DFT results

| Formula | Symmetry | Method | Remark | Cell volume per atom [Å^3/atom] |
|---|---|---|---|---|
| monoclinic Cu8 Pt3 | #12 | PBEsol | - | 12.5 |
| monoclinic Ga5 Mg1 Pt4 | #8 | r2SCAN | - | 16.5 |
| orthorhombic La3 N3 Ni2 P1 Sb1 | #63 | HSE06 | - | 16.9 |
| Zn4CdS4Se | I-4 | r2SCAN | - | 21.2 |
| tetragonal Al1 Co4 Ti5 | #123 | r2SCAN | doubtful: it relaxed to a cell whose proportions differ from the given one's by over 8% | 13.9 |
| tetragonal Ga1 Ti1 Zn1 Zr1 | #119 | r²SCAN+D3(BJ)-ATM | - | 16.7 |
| tetragonal Mn4 Mo1 V5 | #123 | r2SCAN | - | 12.2 |
| cubic In1 Nb1 Ru2 | #225 | PET-MAD-S 1.6 (machine-learned potential) | - | 16.0 |